Simulation summary

CaMnOS [Cmc2_1] by r²SCAN => C44 25.8 GPa, C55 27.7 GPa, C66 42.0 GPa